DFT results

When MnInCu2Se4 (I-42m) is calculated with PBEsol, the cell volume per atom is 22.6 Å3/atom.
We ran MACE-MPA-0 (machine-learned potential) on Sr2GeO4 (I4/mmm) and found that its cell volume per atom is 13.4 Å3/atom.